[r2SCAN with HSE06's shift] amorphous Ga0.9Hf0.1Ox (remark: a learned potential made the glass): refractive index at a wavelength of 633 nm = 1.921
[r2SCAN+rVV10] amorphous Si86Y14 oxynitride with 56% N (remark: a learned potential made the glass): volumetric mass density = 3.201 g/cc, E-modulus = 159.411 GPa, average cation CN = 4.332, mean bond length ⟨d⟩ = 1.842 Å, energy of formation from the elements = -1.943 eV/atom
[r2SCAN+rVV10] amorphous CH (atomic ratio C:H = 52:48, mass density 1.716 g cm⁻³) (remark: a learned potential made the glass): Cahill-Watson-Pohl minimum thermal conductivity at T = 300 K = 1.8 W/mK, Cahill-Pohl lower limit to the thermal conductivity at high T = 2.8 W/mK, P-wave velocity VP = 8.56 km s⁻¹, shear wave velocity = 4.53 km s⁻¹
[r2SCAN meta-GGA] amorphous aluminum-oxygen (40 at.% Al and 60 at.% O), Zr(Al), mean value for the sites sampled (remark: the same calculation in HSE06 failed its lab check; a learned potential made the glass): trap level Et − Ev (0/+) = 3.75 eV, trap level Et − Ev (-/0) = 4.10 eV, trap level Et − Ev (-/+) = 3.92 eV